First-principles data

At the r²SCAN level, HfSn3O8 (hafnium tin oxide) (No. 65) shows a magnetic moment of 0.0 μB per atom.
At the r²SCAN level, CsAgGe2Cl6 (No. 205) shows a magnetic moment of 0.0 μB per atom.
According to r²SCANh, Pb4La4Ti7O24 (lead lanthanum titanium oxide) (No. 143) has a magnetic moment of 0.0 μB per atom.
At the r²SCAN level, AgCuIn2S4 (silver copper indium sulfide) (No. 4) shows a magnetic moment of 0.0 μB per atom.
At the r²SCAN level, Na3BeF5 (sodium beryllium fluoride) (No. 215) shows a magnetic moment of 0.0 μB per atom.
At the r²SCAN+rVV10 level, the Mg-Ti-Zn compound Mg2Ti6Zn (No. 139) (remark: the magnetic order is undecided) shows a magnetic moment of 0.0 μB per atom.
At the r²SCAN+U level, Mg3VO4 (magnesium vanadium oxide) (No. 65) shows a magnetic moment of 0.0 μB per atom.
According to r²SCAN, BiAuS2 (C2/c) has a magnetic moment of 0.0 μB per atom.
At the r²SCAN level, Zr4Pd5Sb5 (zirconium palladium antimonide) (No. 82) shows a magnetic moment of 0.0 μB per atom.
At the r²SCAN+rVV10 level, NbSe2I2 (No. 12) shows a magnetic moment of 0.0 μB per atom.
At the r²SCAN level, the Fe-Rh-Pt compound Fe3Rh3Pt2 (No. 123) (remark: the magnetic order is undecided) shows a magnetic moment of 0.0 μB per atom.
At the r²SCAN level, ScHf2Ir2PtBiSb2 (No. 44) shows a magnetic moment of 0.0 μB per atom.
At the r²SCAN level, the Na-Pt-Cd compound NaPt2Cd3 (No. 191) shows a magnetic moment of 0.0 μB per atom.
According to HSE06, Zr2MoN4 (Pnma) has a magnetic moment of 0.0 μB per atom.
At the HSE06 level, Pt2GeP2S (No. 6) shows a magnetic moment of 0.0 μB per atom.
According to r²SCAN+rVV10, ordered SnTe0.5Se0.5 (No. 14) has a magnetic moment of 0.0 μB per atom.
At the r²SCAN level, CuMoO2 (copper molybdenum oxide) (No. 166) shows a magnetic moment of 0.0 μB per atom.
At the r²SCAN level, Ti3MoC4 (R-3m) shows a magnetic moment of 0.0 μB per atom.
At the r²SCAN0 level, Rb6Er8O12(O2)3 (No. 2) (remark: 4f moments left out) shows a magnetic moment of 0.0 μB per atom.
At the r²SCAN level, strontium-intercalated graphite (SrC6) shows a magnetic moment of 0.0 μB per atom.
At the r²SCAN level, the Y-Mg compound YMg9 (No. 187) shows a magnetic moment of 0.0 μB per atom.
At the r²SCAN level, lanthanum oxycarbonate (La2O2(CO3)) (No. 63) shows a magnetic moment of 0.0 μB per atom.
According to r²SCAN, Ti3Ni20P6 (titanium nickel phosphide) (No. 225) has a magnetic moment of 0.0 μB per atom.
At the r²SCAN level, Na4MgN (sodium magnesium nitride) (No. 129) shows a magnetic moment of 0.0 μB per atom.
According to LDA, the Th-Ir-Sn compound ThIrSn (No. 189) has a magnetic moment of 0.0 μB per atom.
At the HSE06 level, GaRh3S6 (gallium rhodium sulfide) (No. 4) shows a magnetic moment of 0.0 μB per atom.
At the r²SCAN+rVV10 level, AuSnTe (gold tin telluride) (No. 198) shows a magnetic moment of 0.0 μB per atom.
At the r²SCAN level, fluorite-type ytterbium(II) fluoride shows a magnetic moment of 0.0 μB per atom.
According to r²SCAN+rVV10, thallium monotelluride (TlTe) (No. 160) has a magnetic moment of 0.0 μB per atom.
According to HSEsol, Ba3SrSc2Ta2O12 (Pn-3m) has a magnetic moment of 0.0 μB per atom.
According to r²SCAN+rVV10, LiY6Al3S14 (P3) has a magnetic moment of 0.0 μB per atom.
According to r²SCAN+rVV10, Ag2Mg2CdSe4 (R-3m) has a magnetic moment of 0.0 μB per atom.